First-principles data

Calculations on a thin film exposing the (110) face of SrLaAgIn (~8 Å thick) with hybrid DFT (HSE06) yield a computed energy band gap of 0.00 eV.

With DFT (r2SCAN), we obtain for tetragonal BaLa$_3$Mg$_{10}$Si$_6$ (I4mm) a ΔE$_f$ of -0.37 eV/atom.

With DFT-PBEsol, we obtain for Zr5Mo (P4/mmm) a V/N of 20.9 Å3/atom.

Calculations on a neutral Cu interstitial in Zn3InFeO6 (R3m) (33-atom cell) with DFT-PBEsol (remark: not the ground state) yield a D(E) averaged from about 0.4 eV below to about 0.4 eV above E$_F$ of 0.248 states/eV per atom, a spin polarisation near the Fermi level of -57.74 %, a cell spin magnetic moment of 9.411 μB and a largest local magnetic moment (spin contribution) of 3.242 μB.

With WC, we obtain for HfTiIr4Ga2 (Cmmm) (remark: doubtful: it includes the strain energy of another functional's geometry) a ΔE$_f$ of -0.79 eV/atom.

With DFT-PBEsol, we obtain for Ti substituting for Ga in In3GaP3As (Amm2) (1 in 4) a substitutional energy of 0.42 eV.

With hybrid DFT (HSE06), we obtain for titanium substituting for aluminum (TiAl) (site 3 of 4) in orthorhombic Al$_4$PAs$_3$ (Pmn2$_1$) (sublattice concentration 1/16) (remark: doubtful: it includes the strain energy of another functional's geometry) a substitutional energy of 0.59 eV.

Calculations on Au substituting for Pd (site 1 of 3) in Pd4Ni2Ge2Si (Amm2) (1 in 16) with PET-OMat-S (machine-learned potential) yield a substitutional energy of 1.00 eV.

With DFT (r2SCAN), we obtain for the (11-20) surface of CoPt (R3m) (5.3 Å film) a computed energy band gap of 0.00 eV. In the lab, bulk CoPt (phase not stated) shows a band gap of 0 eV (metallic, no gap).

Calculations on an AlB2-type CrB$_2$(10-11) slab (P6/mmm) (thickness t = 3.9 Å) with DFT-PBEsol yield an E$_{surf}$ of 2.08 J/m2.

Calculations on tetragonal Ti$_3$Ru (P4/mmm) with HSE03 yield a computed energy band gap of 0.00 eV.

With DFT-PBEsol, we obtain for neutral interstitial lanthanum (La$_\text{i}$) in triclinic LaFeAl$_{11}$ (P-1) (pure-element reservoirs, 26-atom supercell) a defect formation enthalpy ΔH$_f$ of 3.97 eV.

Calculations on a tetragonal LaCu$_2$P$_2$(100) slab (P4/nmm) (thickness t = 6.3 Å) with DFT-PBEsol yield a work function φ of 3.84 eV.

With DFT (r2SCAN), we obtain for a neutral palladium monovacancy (VPd) in tetragonal Y$_2$Pd$_2$Ga (P4/mbm) (supercell of 30 atoms) an average outward movement of the atoms coordinating the defect site of -0.014 Å and a largest displacement of a host atom of 0.159 Å.

With WC, we obtain for monoclinic Nb$_5$Mo (C2/m) a D(E) averaged from about 0.4 eV below to about 0.4 eV above E$_F$ of 1.182 states/eV per atom.

With TM, we obtain for Sc4Zn3Si (R-3m) a D(E) averaged from about 0.4 eV below to about 0.4 eV above E$_F$ of 0.640 states/eV per atom.

Calculations on magnesium substituting for molybdenum (MgMo) in WC-type MoC (sublattice concentration 1/18) with r²SCAN+rVV10 yield a D(E) averaged from about 0.4 eV below to about 0.4 eV above E$_F$ of 0.302 states/eV per atom.

With r²SCAN+SOC, we obtain for tetragonal ScZn$_2$Ga (P4/mmm) a ΔE$_f$ of -0.41 eV/atom.

With AM05, we obtain for hafnium substituting for zirconium (HfZr) in tetragonal ZrTi$_3$Au$_4$ (P4mm) (sublattice concentration 1/4) (remark: doubtful: it includes the strain energy of another functional's geometry) a substitutional energy of -0.08 eV.

With LDA (VWN), we obtain for TaAu4 (I4/m) a computed energy band gap of 0.00 eV.

With BEEF-vdW, we obtain for hexagonal Ga$_4$SbP$_3$ (P6$_3$mc) a ΔE$_f$ of -0.31 eV/atom.

With rMS-RPBEl, we obtain for a cubic LaRhSi(001) slab (P2$_1$3) (thickness t = 12.7 Å) a work function φ of 3.03 eV.

Calculations on a neutral lanthanum-on-yttrium antisite (LaY) in monoclinic LaY$_2$Cu$_2$Al$_7$ (C2/m) (supercell of 36 atoms) with hybrid DFT (HSE06) yield a D(E) averaged from about 0.4 eV below to about 0.4 eV above E$_F$ of 0.333 states/eV per atom.

Calculations on hexagonal TaMo$_3$S$_6$Se$_2$ (P-6m2) with rVV10 yield a D(E) averaged from about 0.4 eV below to about 0.4 eV above E$_F$ of 0.215 states/eV per atom.